Computed values

crystal & symmetry & case & theory & remark & N–N bond length at the defect [Å] & ⟨d(B–N)⟩ over 4 N neighbors of the defect B [Å] \\
\hline
wurtzite AlN & P63mc & B on Al's site next to interstitial N, charge +1, Cs symmetry & RPBE at r2SCAN's lattice & the ground state's spin is unsure & 1.285 & 1.616 \\